Simulation summary

Compound	Functional	Remark	Adsorption energy relative to the free atom (negative = bound) [eV]
isolated Mo adatom on Cu(111) with 25% Sn in the top layer	RPBE	the same calculation in r2SCAN+rVV10 missed its lab check on metal adatoms; functionals disagree on its spin; the added element's arrangement is assumed	-2.247